Calculated properties

* MgCu4Al (space group F-43m): HSE06 average volume per atom 13.8 Å³/atom
* Ru3IrGa4 (space group Im-3m, no. 229): PBEsol average volume per atom 13.4 Å³/atom
* ordered Ga0.5Al1.5PBi (space group R3m, no. 160), biaxially strained by +0.75% in the (0001) plane: MACE-MPA-0 (machine-learned potential) average volume per atom 26.5 Å³/atom
* Zr2Co2Ag (space group Immm, no. 71), biaxially strained by +1.5% in the (001) plane: HSE06 (remark: doubtful: it relaxed to a cell whose proportions differ from the given one's by over 8%) average volume per atom 17.8 Å³/atom